| Compound | Case | Method | Remark | Result |
|---|---|---|---|---|
| low-density amorphous structure of InGaZnO₄ at 4.75 grams per cubic centimetre | Zn atom (bonded to 4 O; 2.41 Å from the defect) at interstitial H (charge -1; as a hydroxyl; nearest metals Ga at 2.3 Å, Zn at 2.4 Å, In at 2.6 Å, Zn at 2.9 Å and In at 3.0 Å) | LAK on r2SCAN geometries | such values missed their lab check; a learned potential made the glass; metals trap two of the electrons, and in HSE06 such forms are almost never as stable as charge +1 | ⁶⁷Zn NMR quadrupolar coupling parameter C_Q -23.6 MHz |
| gas-phase dissociative ionization e⁻ + tBuNHNH2 → CH3C(CH2)(CH3)NHNH2⁺ (rearranged) + H + 2 e⁻ | parent molecule: tert-butylhydrazine | B2GP-PLYP-D3(BJ)//ωB97X-D3(BJ) | this method's mean absolute error is over its lab check's limit | 0 K thermochemical threshold energy 8.89 eV |